Computed values

Calculations on MnAuSe4 (P2/m) with r2SCAN meta-GGA (remark: the magnetic order is undecided) yield a magnetization M of 0.67 Bohr magnetons per atom. Calculations on NbO(AsO4) (#9) with r2SCAN meta-GGA yield a magnetization M of 0.00 Bohr magnetons per atom.